First-principles data

| Compound | Symmetry | Case | Method | Remark | Result |
|---|---|---|---|---|---|
| Ni-Al compound NiAl | Pm-3m | vacancy-mediated vanadium diffusion, occupying the Al lattice site, associated with a missing Al atom | optB86b-vdW on r2SCAN geometries | not checked against measurements; activation energies built on it missed their lab check | migration barrier (in all three dimensions) 2.21 eV; top of the highest hop in which the guest moves (above the lowest guest-vacancy pair) 2.21 eV |
| titanium silicide Ti₅Si₃ | P6₃/mcm | iridium hopping between interstitial positions | PBEsol on r2SCAN geometries | not checked against measurements; a structure wasn't relaxed in its final electronic state | migration barrier (along [001]) 0.40 eV; migration barrier (in all three dimensions) 2.58 eV; solution energy at the highest saddle (against bulk Ir) 1.00 eV |
| diffusion of the pair of substitutional As and a vacancy on Si sites along the (211) twin boundary in C11b WSi2 | - | - | PBEsol | not checked against measurements | migration barrier (along [1-20]) 1.71 eV; migration barrier (along [21-5]) 1.71 eV; migration barrier in the easiest direction minus the bulk's 0.71 eV |
| titanium silicide TiSi₂ | Cmcm | vacancy-mediated yttrium diffusion, on the Ti site, paired with a V_Ti, axes a < c < b | RPBE on r2SCAN geometries | not checked against measurements; an upper bound; activation energies built on it missed their lab check | migration barrier (within the (010) plane) 5.23 eV; upper bound on the migration barrier (in all three dimensions) 6.11 eV; top of the highest hop in which the guest moves (above the lowest guest-vacancy pair) 4.62 eV |
| niobium nitride Nb₄N₃ | I4/mmm | vacancy-mediated zinc diffusion, occupying the Nb lattice site, associated with a missing Nb atom | optB86b-vdW on r2SCAN geometries | not checked against measurements; activation energies built on it missed their lab check | migration barrier (within the (001) plane) 3.43 eV; upper bound on the migration barrier (in all three dimensions) 4.18 eV; top of the highest hop in which the guest moves (above the lowest guest-vacancy pair) 1.29 eV |
| diffusion of the pair of substitutional Cu and a vacancy on Al sites along the Σ3 (112)[1-10] symmetric tilt grain boundary in L12 Al3Sc | - | - | PBEsol | not checked against measurements | migration barrier (along [1-10]) 0.83 eV; migration barrier (along [11-1]) 1.17 eV; migration barrier in the easiest direction minus the bulk's -0.33 eV; migration barrier in the easiest direction minus the bulk's, plus the segregation energy -0.59 eV |
| NbN | P-6m2 | Ga migration by the vacancy mechanism, on Nb's site, paired with a vacancy of Nb | optB86b-vdW on r2SCAN geometries | not checked against measurements; activation energies built on it missed their lab check | migration barrier (within the (001) plane) 2.67 eV; upper bound on the migration barrier (in all three dimensions) 3.39 eV; top of the highest hop in which the guest moves (above the lowest guest-vacancy pair) 0.49 eV |
| MoSi2 | I4/mmm | Mn migration by the vacancy mechanism, on Mo's site, paired with a vacancy of Mo | r2SCAN | not checked against measurements; an upper bound; a lower path may be missing; activation energies built on it missed their lab check | migration barrier (within the (001) plane) 6.26 eV; top of the highest hop in which the guest moves (above the lowest guest-vacancy pair) 4.21 eV |
| VN | P-6m2 | Be migration by the vacancy mechanism, on V's site, paired with a vacancy of V | optB86b-vdW on r2SCAN geometries | not checked against measurements; a structure wasn't relaxed in its final electronic state; activation energies built on it missed their lab check | migration barrier (within the (001) plane) 2.67 eV; upper bound on the migration barrier (in all three dimensions) 3.17 eV; top of the highest hop in which the guest moves (above the lowest guest-vacancy pair) 2.37 eV |